GGA-PBEsol run on SnMoS₄, Ta on the Mo site in a sheet, x_Ta = 25% finished: vacuum work function = 6.0 eV
GGA-PBE run on ordered WGe₀.₅Si₁.₅(010) in Amm2, orthorhombic, 4.6-Å-thick slab finished: mean nearest-neighbour (NN) spacing = 2.570 Å, slab thickness between the outermost nuclei = 3.206 Å, shortest interatomic distance = 2.534 Å
HSE06@PBE run on ZrS₂ in P6₃mc, hexagonal, two-dimensional (2D) nanosheet, 2-layer slab finished: EA = 4.9 eV
rev-vdW-DF2 run on ThScAs₂ in P4/mmm, tetragonal finished: volume = 24 A^3/atom
GGA-PBEsol run on Ag(111) in Fm-3m, cubic, 12.0-Å-thick slab (remark: doubtful: it includes the strain energy of another functional's geometry) finished: E_surf = 1.0 J m⁻² [measured: Ag (Fm-3m): mean surface energy 1.12 J/m² (solid at melting point)]
GGA-PBE run on Ge₂Sb₂Se₅(010) in Cm, monoclinic, 8.4-Å-thick slab finished: EA = 4.3 eV
optB86b-vdW run on FeNiSe2 in P-3m1, (11-20) surface, 5.4 Å film (remark: doubtful) finished: calculated bandgap = 0.0 eV
r²SCAN+D4 run on Cd₂ZnSSe₂ in I-4m2, tetragonal, neutral vacancy on the Se sublattice, 30-atom supercell, referenced to the pure elements (remark: doubtful: it includes the strain energy of another functional's geometry) finished: formation energy = 3.1 eV
MACE-MPA-0+D3(BJ) (machine-learned potential) run on ordered SnS₁.₅Se₀.₅ in P3m1, trigonal, I on the S site (site 3 of 3), substitution level 1/12 finished: ΔE_sub = 0.2 eV
DFT-LDA run on BiSbSTe₂ in R3m, rhombohedral, two-dimensional (2D) nanosheet, 2-layer slab (remark: doubtful) finished: EA = 4.7 eV
GGA-PBE run on ordered Hf₀.₅Ti₀.₅O₂(001) in P2/c, monoclinic, 10.2-Å-thick slab finished: E_surf = 1.1 J m⁻²
GGA-PBE run on ordered W₀.₅Mo₀.₅Ru₃ in P-6m2, hexagonal, neutral W-on-Ru antisite defect (site 2 of 2), 24-atom supercell, referenced to the pure elements finished: formation energy = 0.4 eV
optB86b-vdW run on 1T-TiSe2 in P-3m1, sheet, 2 layers finished: vacuum work function = 5.5 eV
r²SCAN run on In₂Ga₂SbP₃ in Cmm2, orthorhombic finished: calculated bandgap = 0.4 eV
DFT-LDA run on Al3In2GaTe3Se3, sheet (remark: doubtful: it includes the strain energy of another functional's geometry) finished: E_f = -0.4 eV/atom
MACE-MPA-0 (machine-learned potential) run on NaLuO₂ in I4₁/amd, tetragonal finished: volume = 13 A^3/atom